Computed values

1. Ta4Mn5Al in P4/mmm, no. 123: r2SCAN (remark: metallic, and in good metals electrons carry most of the heat) bulk modulus divided by modulus of rigidity 1.79, longitudinal acoustic velocity 5.29 km s⁻¹, transverse elastic wave velocity v_t 3.00 km s⁻¹, average acoustic velocity 3.33 km s⁻¹, Θ_D 407 K, minimum lattice thermal conductivity 1.1 W/(m K)
2. CsCo2Se3 in Cmcm, no. 63: r2SCAN+rVV10 Fermi-level DOS projected onto Co 3d orbitals (per eV per Co atom) 0.33, Fermi-level DOS projected onto Se 4p orbitals (per eV per Se atom) 0.14
3. Ti4Ru3Cu in Pmmm, no. 47: r2SCAN CIELAB lightness L* 78, color coordinate a* 0.00, b* coordinate in CIELAB colour space -3, chroma C* 3
4. Sr2Cu2FeAlO7 in Ima2, no. 46: HSE06 calculated band-gap energy 3.50 eV